1. CH$_{2}$CHCH$_{2}$ + O → CH$_{2}$CCH$_{2}$ + OH reaction with all species adsorbed on Pt(111): harmonic transition-state theory on optB88-vdW//rev-vdW-DF2 (remark: the same calculation in rev-vdW-DF2 missed its lab check on barriers) 200 °C forward rate constant per site at unit coverages, log10(k/s⁻¹) -2.9, 300 °C forward rate constant per site at unit coverages, log10(k/s⁻¹) 0.0, 400 °C forward rate constant per site at unit coverages, log10(k/s⁻¹) 2.0, log10(k$_{rev}$/s⁻¹) at 300 °C, per site at unit coverages 1.8
2. reaction Ru(acac)2(CO)2* + H* → Ru(acac)(CO)2* + Hacac* on Ru(10-11), Hacac: acetylacetone (enol), acac: acetylacetonate: harmonic transition-state theory on rev-vdW-DF2 (remark: this method missed its lab check on barriers; the path may rise further; the barrier may be far too high, as the path may not begin at the reactant's lowest pose; only an estimate, as no saddle converged) 200 °C forward rate constant per site at unit coverages, log10(k/s⁻¹) -4.5, 300 °C forward rate constant per site at unit coverages, log10(k/s⁻¹) -1.2, 400 °C forward rate constant per site at unit coverages, log10(k/s⁻¹) 1.0, log10(k$_{rev}$/s⁻¹) at 300 °C, per site at unit coverages -4.3
3. Zr(CH$_{3}$O)(CH$_{3}$)(ads) → Zr(CH$_{3}$)(ads) + CH$_{3}$O(ads) on ZrSi$_{2}$(021) (Si termination, axis order c < a < b): harmonic transition-state theory on rev-vdW-DF2 (remark: this method missed its lab check on barriers; the barrier may be too low, as DFT didn't follow the whole path) log10(k$_{f}$/s⁻¹) at 200 °C 2.7, log10(k$_{f}$/s⁻¹) at 300 °C 4.5, log10(k$_{f}$/s⁻¹) at 400 °C 5.8, log10(k$_{rev}$/s⁻¹) at 300 °C, per site at unit coverages 5.2
4. HCOOH* → HCO* + OH* on Rh(111) precovered with 9.9 F atoms/nm², supercell area of 1.01 nm²: harmonic transition-state theory on rev-vdW-DF2 (remark: this method missed its lab check on clean surfaces' barriers; the layer rearranges into a higher form than its reference, and a lower one may exist) log10(k$_{f}$/s⁻¹) at 200 °C -7.3, log10(k$_{f}$/s⁻¹) at 300 °C -3.7, log10(k$_{f}$/s⁻¹) at 400 °C -1.2, log10(k$_{rev}$/s⁻¹) at 300 °C, per site at unit coverages 6.1, log10(reaction probability per collision from the gas) at 300 °C, site blocking by the layer ignored -8.8
5. reaction Ni(CH2CHCH2)(Cp)* → Ni(CH2CHCH)(Cp)* + H* on Si-terminated NiSi2(111) precovered with 7.8 Cl per nm², supercell area of 1.15 nm²: harmonic transition-state theory on rev-vdW-DF2 (remark: this method missed its lab check on clean surfaces' barriers; the surface itself rearranges; the layer rearranges into a higher form than its reference, and a lower one may exist; may be too fast, as any rise to the separated fragments isn't counted) log10(k$_{f}$/s⁻¹) at 200 °C -10.2, log10(k$_{f}$/s⁻¹) at 300 °C -6.4, log10(k$_{f}$/s⁻¹) at 400 °C -3.7, log10(reaction probability per collision from the gas) at 300 °C, site blocking by the layer ignored -18.0
6. the reaction cyclo[CCCH2CH2CCH(O)CH2CH2]* → cyclo[CCCH2CH2CH(O)CCH2CH]* + H* on Ir(100): harmonic transition-state theory on rev-vdW-DF2 (remark: this method missed its lab check on barriers) log10(k$_{f}$/s⁻¹) at 200 °C 7.4, log10(k$_{f}$/s⁻¹) at 300 °C 8.5, log10(k$_{f}$/s⁻¹) at 400 °C 9.2, log10(k$_{rev}$/s⁻¹) at 300 °C, per site at unit coverages 4.7
7. Nb(CH$_{3}$)$_{3}$Cl$_{2}$(a) → Nb(CH$_{3}$)$_{2}$Cl$_{2}$(a) + CH$_{3}$(a) on Si-terminated NbSi$_{2}$(10-12) with 6.5 adsorbed CH$_{3}$ per nm², supercell area of 1.53 nm²: harmonic transition-state theory on rev-vdW-DF2 (remark: this method missed its lab check on clean surfaces' barriers; the surface itself rearranges; the barrier may be far too high, as the path may not begin at the reactant's lowest pose; the saddle has no imaginary mode on a rigid slab; the layer rearranges into a higher form than its reference, and a lower one may exist; may include a further rebuilding of the surface; may be too fast, as any rise to the separated fragments isn't counted) log10(k$_{f}$/s⁻¹) at 200 °C -8.6, log10(k$_{f}$/s⁻¹) at 300 °C -5.8, log10(k$_{f}$/s⁻¹) at 400 °C -3.8
8. Al(CH$_{3}$)I* → Al(CH$_{3}$)* + I* step on the (101) face of Al/Cu-terminated θ-CuAl$_{2}$: harmonic transition-state theory on r²SCAN+rVV10//rev-vdW-DF2 (remark: the same calculation in rev-vdW-DF2 missed its lab check on barriers) log10(k$_{f}$/s⁻¹) at 200 °C 11.4, log10(k$_{f}$/s⁻¹) at 300 °C 11.6, log10(k$_{f}$/s⁻¹) at 400 °C 11.8, log10(k$_{rev}$/s⁻¹) at 300 °C, per site at unit coverages 9.0
9. reaction MoO2(acac)2* → MoO2(acac)* + acac* on Mo(111), acac: acetylacetonate: harmonic transition-state theory on optB88-vdW//rev-vdW-DF2 (remark: the same calculation in rev-vdW-DF2 missed its lab check on barriers; no saddle, as the path falls straight to the products) log10(k$_{f}$/s⁻¹) at 200 °C 10.4, log10(k$_{f}$/s⁻¹) at 300 °C 10.9, log10(k$_{f}$/s⁻¹) at 400 °C 11.2
10. splitting of surface-bound MoBr$_{3}$ into surface-bound MoBr$_{2}$ and one bromine adatom on the molybdenum/silicon-terminated (110) face of tetragonal MoSi$_{2}$: harmonic transition-state theory on rev-vdW-DF2 (remark: this method missed its lab check on barriers; no saddle, and the path may rise further) log10(k$_{f}$/s⁻¹) at 200 °C 11.7, log10(k$_{f}$/s⁻¹) at 300 °C 11.8, log10(k$_{f}$/s⁻¹) at 400 °C 11.9, log10(k$_{rev}$/s⁻¹) at 300 °C, per site at unit coverages 12.5
11. the reaction Si2Cl6* → SiCl2SiCl3* + Cl* on Ni/Si-terminated NiSi(111) precovered with 0.6 iPr-dad per nm², 1.54 nm² cell, iPr-dad: 1,4-diisopropyl-1,4-diazabutadiene: harmonic transition-state theory on r²SCAN+rVV10//rev-vdW-DF2 (remark: the same calculation in rev-vdW-DF2 missed its lab check on clean surfaces' barriers; may be too fast, as any rise to the separated fragments isn't counted) log10(k$_{f}$/s⁻¹) at 200 °C 6.1, log10(k$_{f}$/s⁻¹) at 300 °C 7.3, log10(k$_{f}$/s⁻¹) at 400 °C 8.1, log10(reaction probability per collision from the gas) at 300 °C, site blocking by the layer ignored -4.2
12. surface reaction Ni(cyclo[CCHCHCHCH])(ads) → Ni(ads) + cyclo[CCHCHCHCH](ads) on Ni$_{2}$Al$_{3}$(10-11) (Al termination): harmonic transition-state theory on RPBE//rev-vdW-DF2 (remark: the saddle is mainly another motion than the bond's breaking) log10(k$_{f}$/s⁻¹) at 200 °C -3.0, log10(k$_{f}$/s⁻¹) at 300 °C -0.1, log10(k$_{f}$/s⁻¹) at 400 °C 2.0, log10(k$_{rev}$/s⁻¹) at 300 °C, per site at unit coverages 3.8